Simulation summary

Crystal	Space group	System	Method	Remark	max. power factor/τ (T = 300 K) [×10¹⁰ W/(m K² s)]	max. power factor/τ (T = 600 K) [×10¹⁰ W/(m K² s)]	max. power factor/τ (T = 900 K) [×10¹⁰ W/(m K² s)]
cubic sodium chlorate	-	n-type carriers	r2SCAN + spin-orbit coupling	The electrons are so heavy that they may hop rather than move in bands, which the calculation assumes	13	13	13
rhombohedral CsLuS2	R-3m, rhombohedral	hole transport	HSE06 + spin-orbit coupling	-	6.8	22	42
monoclinic Ag2CdSiSe3S	Cm, monoclinic	n-type carriers	HSE06 + spin-orbit coupling	-	1.6	4.5	8.0
monoclinic V2O5 (vanadia)	Cc, monoclinic	hole transport	HSE06 + spin-orbit coupling	-	14	24	28
La2Mo2O9	P1	holes	r2SCAN + spin-orbit coupling	The holes are so heavy that they may hop rather than move in bands, which the calculation assumes	8.3	9.3	8.9
monoclinic Ti3SnO7	P21/m, monoclinic	n-type carriers	r2SCAN + spin-orbit coupling	-	10	20	23
cubic ordered In0.75Al0.25Sb	P-43m, cubic	n-type carriers	r2SCAN + spin-orbit coupling	The undoped crystal's own electrons and holes change the coefficient by 10 μV/K or more up to 10¹⁸ per cm³ at 900 K, and the second set's often at heavier doping and lower temperature too. Those values hang on the gap, and on giving electrons and holes the same relaxation time. r2SCAN usually makes a gap too narrow. HSE06 gives these bands a gap of 0.60 eV	7.0	23	46
monoclinic NdNbO4 (neodymium niobate)	C2/c, monoclinic	hole transport	HSE06	-	13	27	33
cubic ordered Hg0.25Zn0.75S	P-43m, cubic	n-type carriers	HSE06 + spin-orbit coupling	-	1.7	4.6	8.3
Ge2SiS6	Ibam	holes	HSE06 + spin-orbit coupling	-	6.9	17	23
monoclinic GaTaO4 (gallium tantalate)	C2/m, monoclinic	n-type carriers	r2SCAN + spin-orbit coupling	-	15	32	38
CeHf7O16	P1	electrons	HSE06 + spin-orbit coupling	The electrons are so heavy that they may hop rather than move in bands, which the calculation assumes	0.18	0.17	0.15